Computed values

MS-PBEl gives ZrPt$_{2}$Ge$_{3}$ (Pm) (remark: doubtful: it includes the strain energy of another functional's geometry) an E$_{form}$ of -0.45 eV per atom.
r2SCAN predicts that CdZn4Se4Te (Cm) has a calculated direct band gap of 1.444 eV.